DFT results

We ran r2SCAN+SOC on Ir₃Mo (P6₃/mmc, #194) (crystal structure from r2SCAN) and found that its product of bulk resistivity and electron mean free path for current along a, with constant mean free path is 10.3 ×10⁻¹⁶ Ω m², its ρ₀λ product along c (constant mean free path approximation) is 8.96 ×10⁻¹⁶ Ω m² and its product of bulk resistivity and electron mean free path ρ_0λ (constant λ, conductivity averaged over directions) is 9.81 ×10⁻¹⁶ Ω m².
We ran LAK on orthorhombic CoSb₂ (r2SCAN-optimized geometry with lattice parameters c < a < b) and found that its product of bulk resistivity and electron mean free path for current along a, with constant mean free path is 50.9 ×10⁻¹⁶ Ω m², its ρ₀λ product along b (constant mean free path approximation) is 59.9 ×10⁻¹⁶ Ω m², its ρ₀λ product along c (constant mean free path approximation) is 13.2 ×10⁻¹⁶ Ω m² and its product of bulk resistivity and electron mean free path ρ_0λ (constant λ, conductivity averaged over directions) is 26.8 ×10⁻¹⁶ Ω m².
When Cr3Si-type PtMo₃ (crystal structure from r2SCAN) is calculated with r2SCAN+SOC (remark: the lattice has imaginary phonons at 295 K in one or more functionals), the product of bulk resistivity and electron mean free path, ρ₀λ, for constant mean free path is 10.2 ×10⁻¹⁶ Ω m².
When AlTa₃C₂ MAX phase is calculated with RPBE (remark: not checked against measurements), the product of bulk resistivity and electron mean free path for current along a, with constant mean free path is 68.1 ×10⁻¹⁶ Ω m², the ρ₀λ product along c (constant mean free path approximation) is 90.1 ×10⁻¹⁶ Ω m² and the direction-averaged ρ₀λ product (constant mean free path approximation) is 74.1 ×10⁻¹⁶ Ω m².
We ran r2SCAN on NiLuSi₂ (Cmcm, #63) (crystal structure from r2SCAN, cell edges a, c, b in order of increasing length) and found that its product of bulk resistivity and electron mean free path for current along a, with constant mean free path is 13.1 ×10⁻¹⁶ Ω m², its ρ₀λ product along b (constant mean free path approximation) is 19.5 ×10⁻¹⁶ Ω m², its ρ₀λ product along c (constant mean free path approximation) is 12.0 ×10⁻¹⁶ Ω m² and its product of bulk resistivity and electron mean free path ρ_0λ (constant λ, conductivity averaged over directions) is 14.2 ×10⁻¹⁶ Ω m².
When RhMg₂ (I4/mmm, #139) (crystal structure from r2SCAN) is calculated with LAK, the product of bulk resistivity and electron mean free path for current along a, with constant mean free path is 15.2 ×10⁻¹⁶ Ω m², the ρ₀λ product along c (constant mean free path approximation) is 10.6 ×10⁻¹⁶ Ω m² and the product of bulk resistivity and electron mean free path ρ_0λ (constant λ, conductivity averaged over directions) is 13.2 ×10⁻¹⁶ Ω m².
We ran LAK on SrSn4 (Cmcm) (r2SCAN structure, axes a < c < b) and found that its product of bulk resistivity and electron mean free path for current along a, with constant mean free path is 12.0 ×10⁻¹⁶ Ω m², its ρ₀λ product along b (constant mean free path approximation) is 16.2 ×10⁻¹⁶ Ω m², its ρ₀λ product along c (constant mean free path approximation) is 17.6 ×10⁻¹⁶ Ω m² and its product of bulk resistivity and electron mean free path ρ_0λ (constant λ, conductivity averaged over directions) is 14.9 ×10⁻¹⁶ Ω m².
We ran r2SCAN on beta-MoB (Cmcm) (remark: not checked against measurements) and found that its product of bulk resistivity and electron mean free path for current along a, with constant mean free path is 9.13 ×10⁻¹⁶ Ω m², its ρ₀λ product along b (constant mean free path approximation) is 7.88 ×10⁻¹⁶ Ω m², its ρ₀λ product along c (constant mean free path approximation) is 5.68 ×10⁻¹⁶ Ω m² and its direction-averaged ρ₀λ product (constant mean free path approximation) is 7.27 ×10⁻¹⁶ Ω m².
We ran HSE06 on CsCl-type ZnAu (crystal structure from r2SCAN) (remark: the lattice has imaginary phonons at 295 K in one or more functionals) and found that its product of bulk resistivity and electron mean free path, ρ₀λ, for constant mean free path is 8.32 ×10⁻¹⁶ Ω m².
We ran PBEsol on Nb₂LaRb₂O₇ (Cmcm, #63) (r2SCAN-relaxed structure, c < b < a) and found that its product of bulk resistivity and electron mean free path for current along a, with constant mean free path is 123000 ×10⁻¹⁶ Ω m², its ρ₀λ product along b (constant mean free path approximation) is 33.7 ×10⁻¹⁶ Ω m², its ρ₀λ product along c (constant mean free path approximation) is 32.1 ×10⁻¹⁶ Ω m² and its product of bulk resistivity and electron mean free path ρ_0λ (constant λ, conductivity averaged over directions) is 49.3 ×10⁻¹⁶ Ω m².
When Cu₄TlS₃ (P4/mmm, #123) (crystal structure from r2SCAN) is calculated with r2SCAN, the product of bulk resistivity and electron mean free path for current along a, with constant mean free path is 21.5 ×10⁻¹⁶ Ω m², the ρ₀λ product along c (constant mean free path approximation) is 80.4 ×10⁻¹⁶ Ω m² and the product of bulk resistivity and electron mean free path ρ_0λ (constant λ, conductivity averaged over directions) is 28.4 ×10⁻¹⁶ Ω m².
When Sr₂LiGe₃ (Fddd, #70) (r²SCAN geometry, a < b < c setting) is calculated with LAK (remark: its Fermi surface is small, so slight doping could change this greatly), the product of bulk resistivity and electron mean free path for current along a, with constant mean free path is 219 ×10⁻¹⁶ Ω m², the ρ₀λ product along b (constant mean free path approximation) is 113 ×10⁻¹⁶ Ω m², the ρ₀λ product along c (constant mean free path approximation) is 268 ×10⁻¹⁶ Ω m² and the product of bulk resistivity and electron mean free path ρ_0λ (constant λ, conductivity averaged over directions) is 175 ×10⁻¹⁶ Ω m².